Calculations on Fe substituting for Mn in TiMnAl2 [P4/mmm] (1 in 8) with BEEF-vdW yield a density of states within about 0.4 eV of the Fermi energy of 0.770 states/eV per atom, a DOS spin polarization near E$_{F}$ of -21.06 %, a cell spin magnetic moment of 19.31 Bohr magnetons and a largest local spin magnetic moment μ$_{spin}$ of 2.387 Bohr magnetons.